Calculations on the reaction O-SiMe3* + SiCl4 → O-SiCl3* + SiMe3Cl (inhibitor's displacement; following O-H* + SiMe3(NMe2) → O-SiMe3* + HNMe2; the grafted Si is bonded to one O of the surface) on α-cristobalite SiO2(101) with 4.9 single silanols per nm² (1.63 nm² cell) with HSE06-D3(BJ)//r2SCAN+rVV10 (remark: not checked against measurements) yield an activation barrier (from the adsorbed state) of 2.93 eV, a transition-state energy (relative to the separated reactants) of 2.40 eV, a reverse barrier (from the adsorbed products) of 3.13 eV and an overall barrier (largest rise from any state to a later one, desorption included) of 2.93 eV.